Simulation summary

* trigonal Ag$_{3}$AlGa$_{2}$S$_{6}$ in P31c: HSEsol (remark: doubtful: it includes the strain energy of another functional's geometry) E$_{rel}$ (reference: P31m ordering, 67% unlike pairs) -0.074 meV/atom